First-principles data

Formula, Space group, System, Theory, Remark, Result
bare m-HfO2(-111) surface, -, "C atom (in C5HF6O2; bonded to H and 2 C) of reacted hexafluoroacetylacetone (enol) (split into C5HF6O2 (on Hf) and H (on O)), coverage 0.76 per nm²", HSE06 ΔSCF on r²SCAN+rVV10 geometries, "its lab check passed, but had no case like this; other products may be lower", "C 1s binding energy (referenced to the vacuum level of the adsorbate-free surface, calibrated to one measured line) 290.36 eV"
alpha-aluminum(III) oxide, R-3c, "La_Al, charge +1, spin 1/2, about C1 symmetry, nucleus: Al with 6 O at 1.78 to 2.05 Å, 2.01 Å from the atom with the most spin", DD-PBE0 on HSE06 geometries, the isotropic part lacks core polarization, a_iso(²⁷Al) -13.1 MHz; ²⁷Al dipolar hyperfine coupling b (A_∥ = a_iso + 2b) 0.59 MHz
(001)Si/Al2O3 structure, -, Si atom (bonded to 1 O at 1.66 Å and 3 Si at 2.33 to 2.39 Å; 0.7 Å into the Si from the interface) in a stack, HSE06 hybrid DFT, one small model of the interface, ground-state intrinsic atomic orbital (IAO) charge on the silicon atom 0.55 e
c-elemental silicon, -, "Sn_Si–Ga_Si complex, charge 0, spin 1/2, about C3v symmetry, nucleus: Si with 4 Si at 2.35 to 2.36 Å, 3.87 Å from the atom with the most spin, mean of 3 alike", HSE06 hybrid DFT, probably depends on the cell's size, atomic spin population (Voronoi partitioning) 0.028 electrons; s contribution to the site's PAW-sphere spin magnetisation 0.001 electrons; p-orbital spin population in the atom's PAW sphere 0.012 electrons; N_d↑ − N_d↓ in the atom's PAW sphere 0.001 electrons
O at an interstitial site in amorphous In-Ga-Zn oxide (In:Ga:Zn = 1:4:1 at. ratio), -, "at a site where it rests at charge 0 as a peroxide ion, with O bonded to Ga at 1.84 Å, Zn at 2.04 Å, and O bonded to In at 2.22 Å, Ga at 2.28 Å, Fermi level at the conduction band minimum, against ½O2", r2SCAN meta-GGA, "a learned potential made the glass; not checked against measurements, and a related check on crystals missed; one site in one model; includes a lasting rearrangement of the glass", ΔE_f (charge 0) 0.92 eV; ΔE_f (charge -2) -1.88 eV
(11-20)-plane 180° domain wall of wz-Al0.917Yb0.083N, -, "the armchair inversion boundary, one random arrangement of 240 sites", r²SCAN+rVV10, -, "⟨d(Al)⟩ in the domain interior 1.899 Å; ⟨d(Yb)⟩ in the domain interior 2.149 Å; avg. Al bond length, DW region 1.893 Å; avg. Yb bond length, DW region 2.173 Å"
interstitial H at the coincidence interface of Al3Sc(111) with Si-terminated 3C-SiC(111), -, "one solute atom per 1.16 nm², matched at 4:13 surface cells, rotated by 13.9°, SiC strained by 4.1% and 4.1%", DFT (PBEsol), "the same calculation in r2SCAN missed its lab check; an idealized interface, with no sites tried inside the SiC; the conductor would break within itself first", "Rice-Wang change in work of separation per solute atom, solute on the Al3Sc fracture surface (negative if embrittling) -0.37 eV"
Ru(CH3)Cl(CO)3/RuAl(100) (Al-terminated), -, -, RPBE//rev-vdW-DF2, "the same calculation in rev-vdW-DF2 missed its lab check; some starts fell apart, so it may be short-lived", "formation energy relative to Ru(s), CH4(g), H2O(g), HCl(g) and H2(g) 5.17 eV"
a free-standing (111) film of 2 cation layers cut from polar orthorhombic (Pca21) Hf0.5Zr0.5O2, -, "polar axis c, Hf and Zr in alternate planes, with 4 × (O replaced by 2 F) on each face per 45 Å² cell", HSE06 on r²SCAN+rVV10 geometries, not checked against measurements; it may have no barrier to the lower form; only metastable, "vacuum level difference between the polar faces (positive minus negative) -0.46 eV; ionisation potential shift relative to the clean slab (measured from the bulk valence band maximum, averaged over the two faces) 2.88 eV"
β-Si3N4, P63/m, "Al on Si's site next to C on N's site, charge +1, spin 1/2, on the N site with 3 Si at a mean 1.73 Å, about C1 symmetry, nucleus: Al with 3 N at 1.78 to 1.79 Å and 1 C at 2.26 Å, part of the defect, 2.26 Å from the atom with the most spin", DD-PBE0 on HSE06 geometries, -, ²⁷Al quadrupolar coupling constant 22.4 MHz; atomic spin population (Voronoi partitioning) 0.065 electrons
amorphous SiO2 with 4.1 OH per nm², -, "band of the antisymmetric C-H stretch of CH3 bonded to N (the higher in wavenumber of 2 such; 3 modes per cell) at the reacting site before the step O-H* + O-Hf(NEtMe)3* → (O)2Hf(NEtMe)2* + HNEtMe (earlier: Hf(NEtMe)4 binds at O-H and loses NEtMe as HNEtMe), 1.5 nm² cell", DFT (PBEsol), "one small patch, and a learned potential made the glass", d_avg of the bonds involved in the stretching mode 1.104 Å
InGaZnO4 in the amorphous state, -, "O atom (bonded to 1 In, 1 Ga and 1 Zn; 3.30 Å from the defect) at an O vacancy holding two H (charge +2; as one H on metal and a hydroxyl; the missing O was bonded to 2 In and 1 Ga; nearest metals Ga at 1.8 Å, In at 2.1 Å, In at 3.0 Å, Ga at 3.7 Å and Ga at 3.7 Å)", r2SCAN meta-GGA, such values missed their lab check; a learned potential made the glass, ¹⁷O QCC (C_Q) 4.89 MHz; η_Q 0.60
CO adlayer on Si-terminated NiSi2(111), -, 1.15 nm² cell, r²SCAN+rVV10//rev-vdW-DF2, not checked against measurements, integral adsorption energy per adsorbate at 0.9 nm⁻² (negative if bound) -0.31 eV; integral adsorption energy per adsorbate at 3.5 nm⁻² (negative if bound) -0.41 eV; integral adsorption energy per adsorbate at 5.2 nm⁻² (negative if bound) -0.41 eV
a-InGaZnO (In:Ga:Zn = 2:1:2), -, "Zn atom (bonded to 4 O; 3.07 Å from the defect) at an O vacancy holding two H (charge 0; as two H on metals; the missing O was bonded to 2 In and 2 Zn; nearest metals In at 2.2 Å, In at 2.2 Å, Zn at 2.6 Å, Zn at 3.1 Å and In at 3.7 Å)", r2SCAN meta-GGA, not checked against measurements; a learned potential made the glass; with the core hole its sign may differ, "initial-state contribution to the Zn 1s binding energy shift from the average over Zn atoms in the defect-free film 0.12 eV; initial-state contribution to the Zn 1s binding energy shift, referenced to the same atom with no defect present 0.26 eV"
cubic lutetium dihydride, -, r2SCAN structure, HSE06 hybrid DFT, -, "product of bulk resistivity and electron mean free path, ρ₀λ, for constant mean free path 13.9 ×10⁻¹⁶ Ω m²"
near-interface V_O for SiO2 on the polar c-plane faces of 4H-SiC, -, "0.9 Å into the amorphous SiO2 from interface 1, the Si face, (0001), of 4H-SiC against SiO2, total charge +1, reaction: Si-H-Si → Si-Si + H on a nearby anion", HISS, one path at one site in one model; not checked against measurements, forward energy barrier 2.63 eV
gaseous Co(iPr-dad)2, -, "iPr-dad: 1,4-diisopropyl-1,4-diazabutadiene", PBE0-D3(BJ), -, μ_D 0.07 D; HOMO energy -4.44 eV; computed HOMO–LUMO energy gap 2.96 eV; zero-point vibration energy 1227.5 kJ mol⁻¹; S°(298 K) 701 J/(mol K)
amorphous Ta2O5 with 4.7 OH per nm², -, "reaction C3H9OSi* + H2O → C3H10OSi + OH* at a full inhibitor layer of (dimethylamino)trimethylsilane (bound by SiMe3(NMe2) + H* → SiC3H9* + C2H7N; 3.9 per nm²), 1.27 nm² cell, gas at 10 Pa", transition-state theory on r²SCAN+rVV10, this method missed its lab check on layers' densities and losses; one patch of a glass that a learned potential made; the loss may only thin the layer; the slab has a lower form, "log₁₀ of the net reaction rate per surface site (s⁻¹) at 150 °C, side reactions ignored -0.2; log₁₀ of the net reaction rate per surface site (s⁻¹) at 250 °C, side reactions ignored 0.1; log₁₀ of the net reaction rate per surface site (s⁻¹) at 350 °C, side reactions ignored 0.3; log₁₀ of the net reaction rate per surface site (s⁻¹) at 450 °C, side reactions ignored 0.5"
YAG (yttrium aluminium garnet), -, "Ti_Al, on the 16a site with 6 O neighbours at a mean 1.92 Å", HSE06 hybrid DFT, less sure for a partly filled d or f shell; the host's gap may be too narrow; this method missed its lab check, transition level ε(1+/0) measured from the VBM 4.17 eV; transition level ε(1+/0) measured down from the CBM 2.12 eV
elemental ruthenium, Fm-3m, substitutional Mn solute on the Ru site at a coherent (111) twin boundary, r2SCAN meta-GGA, -, "manganese Bader net charge at the nearest site to the fault plane 0.71 e; nearest-neighbour distance of Mn at the site closest to the fault plane 2.667 Å; manganese Bader net charge away from the fault (bulk-like site) 0.71 e; nearest-neighbor distance of Mn far from the fault 2.696 Å; defect relaxation volume away from the fault, in the bulk-like region 0.1 Å^3"
gas-phase dissociative ionization e⁻ + SiCl3(StBu) → SiCl3⁺ + StBu + 2 e⁻, -, -, PBE0-D3(BJ)//ωB97X-D3(BJ), not checked against measurements, thermochemical reaction threshold ΔE(0 K) 11.58 eV
the gas-phase dissociative ionization e⁻ + RuF2Cl2 → RuF2Cl + Cl⁺ + 2 e⁻, -, -, CCSD(T)//ωB97X-D3(BJ), not checked against measurements; some of this molecule's thresholds have a large triples correction; a ground state's spin is unsure, thermochemical reaction threshold ΔE(0 K) 15.01 eV
"near-interface V_N, Si3N4 on the polar faces of GaN", -, "1.5 Å into the amorphous Si3N4 from interface 1, the Ga face, (0001), of GaN against Si3N4, total charge +2, reaction: H in the N vacancy → the vacancy + H on a nearby anion", r²SCAN + harmonic transition-state theory, one path at one site in one model; only H's modes are counted; no tunnelling; not checked against measurements, "KIE (k_H/k_D) of the forward reaction at 125 °C 2.4; KIE (k_H/k_D) of the forward reaction at 400 °C 1.8; k_r,H/k_r,D at 125 °C 5.2; k_r,H/k_r,D at 400 °C 2.7"
"Ge(100) 2×1 with each dimer SH-capped on one atom and H-capped on the other, the SH-capped atoms all on the same side of the row", -, "etch step (*Ge)2(*GeH)Ge(SH) + HF(g) + HF(g) → (*Ge)2(*GeH)GeF + HF(g) + H2S(g) (HF replacing SH, with a second HF as the proton's relay), at a site where one Ge atom starts bonded to S at 2.26, Ge at 2.45, Ge at 2.46, Ge at 2.50 Å, 1.28 nm² cell", transition-state theory on rev-vdW-DF2//r²SCAN+rVV10, r2SCAN+rVV10 missed its lab check on barriers; the products lie above the transition state, "log10 of the unimolecular rate constant in s⁻¹ at 25 °C, adsorbed state to transition state 0.8; log10 of the unimolecular rate constant in s⁻¹ at 250 °C, adsorbed state to transition state 5.5; log10 of the unimolecular rate constant in s⁻¹ at 600 °C, adsorbed state to transition state 8.0"
a-InGaZnO (In:Ga:Zn = 2:1:1), -, "O atom (neighbours Ga at 1.85 Å (which has 3 O), Ga at 1.87 Å (4 O), In at 2.45 Å (5 O); 2.32 Å from the defect) at an O vacancy holding one H (charge 0; as H on metal; the missing O was bonded to 3 In and 1 Ga; nearest metals In at 1.8 Å, In at 2.4 Å, Ga at 2.5 Å, In at 3.5 Å and In at 3.6 Å)", HSE06 on r²SCAN geometries, a learned potential made the glass; this form is never the stable one in HSE06, atomic s spin population ρ_s in the PAW sphere 0.004 electrons; p-orbital spin population in the atom's PAW sphere 0.074 electrons
substrate-free MoS2 monolayer with sulfur vacancies on 1/16 of its top-face S sites and adsorbed NH3, -, "coverage 0.72 per nm², intact", r²SCAN+rVV10, -, net Bader charge of the adsorbate 0.09 e; vacuum energy level shift on adsorption -0.40 eV
amorphous In-Ga-Zn oxide (In:Ga:Zn = 3:1:2), -, "O atom (bonded to 1 In, 1 Ga and 2 Zn; 3.65 Å from the defect) at interstitial H (charge -1; as a hydroxyl; nearest metals Zn at 2.4 Å, Zn at 2.4 Å, In at 2.6 Å, In at 2.7 Å and In at 2.9 Å)", HSE06 on r²SCAN geometries, "such values missed their lab check; a learned potential made the glass; the structure isn't a minimum in HSE06; it may ionize in a larger cell; metals trap two of the electrons, and in HSE06 such forms are almost never as stable as charge +1; includes a lasting rearrangement of the glass", ¹⁷O QCC (C_Q) 3.36 MHz
"H-covered Si(001)-2×1, with its top three layers of Ge", -, "reaction H* + H* → H2(g) (recombinative desorption) at the two atoms of one dimer (Ge-H and Ge-H), 2.36 nm² cell", RPBE//r²SCAN+rVV10, r2SCAN+rVV10 missed its lab check on barriers; a higher saddle may lie on the way; other bonds change too; the surface rearranged as it relaxed, activation energy barrier (E_a) 2.01 eV; reverse barrier height with respect to the products in their adsorbed state 1.17 eV
Σ3 (110) twist grain boundary in fcc Cu, -, -, LAK + Landauer transport, the same calculation in r2SCAN missed its lab check; a lower structure may exist, RA product 0.121 fΩ m²; mean reflection coefficient for electrons 12.4 %; Landauer conductance per unit cross-sectional area 1.026 ×10¹⁵ S/m²
reaction Ta(N(CH3)2)3(NH2)* → Ta(N(CH3)2)3* + NH2* on N-terminated ε-TaN(10-11), -, -, optB88-vdW//rev-vdW-DF2, the same calculation in rev-vdW-DF2 missed its lab check; a much lower path may exist, energy barrier for the surface reaction from the adsorbed initial state 1.27 eV
aqueous cleavage of the Si-O bond of Si(OH)2-O in the ring Si(OH)2O(SiH2O)2 (a cluster model of strained SiO2) by acid hydrolysis with H3O⁺, -, "3 further explicit waters, etchant at 1 mol/L, associative path", ωB97M-V/SMD//B3LYP-D4, "this method missed its lab check; probably too high, as the hydronium must stay beside the bond", "overall free-energy barrier ΔG‡ (25 °C, largest climb from the reactants or any earlier minimum) 93.7 kJ mol⁻¹; log₁₀(k_TST/s⁻¹) per bond (25 °C, [etchant] = 1 M) -3.6; base-10 logarithm of the second-order rate constant per bond in L/(mol·s) from the Eyring equation at 25 °C and infinite dilution -3.6"
H at an interstitial site in amorphous In-Ga-Zn oxide (In:Ga:Zn = 5:1:3 at. ratio), -, -, r2SCAN meta-GGA, a learned potential made the glass; not checked against measurements; the RPA puts such levels lower in energy, site-to-site standard deviation of the charge transition level ε(+1/-1) with the -1 state restricted to the hydride 0.19 eV